DFT results

formula & symmetry & system & theory & remark & transition level ε(0/-) measured from the VBM [eV] & pressure dependence of the (0/-1) level above E$_V$, d(E$_T$ − E$_V$)/dP [meV/GPa] & rate of change with pressure of E$_C$ − E$_T$ for the (0/-1) level [meV/GPa] \\
\hline
o-HfO$_2$ & #29 & (C$_\text{O}$ + Sr$_\text{Hf}$) complex, in its lowest form at each charge & DD-r2SCAN & not checked against measurements & 3.64 & 16 & -5 \\